PET-MAD-S 1.6+D3(BJ) (machine-learned potential) run on monoclinic BiSb3SeTe5 (Cm), Va_Sb^× (site 3 of 3), 30-atom cell, from the pure elements finished: formation energy = 1.5 eV
LDA run on W2S3Se (P-6m2), Cl substituting for Se, 25% Cl (remark: doubtful) finished: total magnetic moment per cell = 0.001 Bohr magnetons, largest atomic spin magnetic moment = 0.001 Bohr magnetons
GGA-PBEsol run on orthorhombic Si2CGe (Pmm2), B_Si (next to 2 Ge and 2 Si), 1 in 16 finished: D(E) averaged from about 0.4 eV below to about 0.4 eV above E_F = 0.154 states/eV per atom
LDA run on hexagonal BN (P-6m2), isolated sheet, 3 layers finished: ionization potential = 6.0 eV
r²SCAN run on monoclinic Hf2Zr3N5 (C2/m), Va_Hf^×, 30-atom cell finished: average nearest-neighbor outward relaxation at the defect site = 0.131 Å, largest displacement of a host atom = 0.144 Å
PET-OMat-S (machine-learned potential) run on (0001)-oriented dhcp Co surface (P63/mmc), 4.0 Å film finished: surface formation energy = 2.1 J/m2; vs expt.: Co (Fm-3m): mean surface energy = 2.282 J/m² (high temperature, near melting point)
PBE+D3(BJ) run on rhombohedral InGaZnO4 (R3m), Hg_Ga, 1 in 4 (remark: doubtful) finished: total magnetic moment per cell = 0.906 Bohr magnetons
RPBE run on orthorhombic Se (Pbam), Cl_Se, 1 in 32 (remark: doubtful: it includes the strain energy of another functional's geometry) finished: energy of substitution = -0.1 eV
PET-MAD-S 1.6+D3(BJ) (machine-learned potential) run on tetragonal TiSnSi2S8 (P-42m) finished: alloy formation enthalpy from the P-4m2 parent compounds SnSiS4 and TiSiS4 = -4.777 meV/atom
LDA run on tetragonal K3NaSe2 (P-4m2) finished: electron effective mass = 0.28 mₑ
LDA run on (11-20)-oriented rhombohedral Cd2PCl surface (R3m), 8.6 Å film finished: calculated band-gap energy = 0.9 eV
r²SCAN run on NiAgAl2 (R3m), (11-20) surface, 7.1 Å film finished: electron work function = 4.2 eV
PBE+D3(BJ) run on α-SnO, Va_O^×, under -0.75% of biaxial strain in the (001) plane, 32-atom cell, O-rich finished: formation energy = 3.8 eV
HSE03 run on In2SeS, S_Se^× in a sheet, 36-atom cell (remark: doubtful) finished: ionization potential = 6.6 eV
AM05 run on InTe, (001) film, about 9 Å thick finished: D(E) averaged from about 0.2 eV below to about 0.2 eV above E_F = 0.421 states/eV per atom
GGA-PBEsol run on (11-20)-oriented rhombohedral Li2NbBiO6 surface (R-3), 7.8 Å film finished: surface formation energy = 1.1 J/m2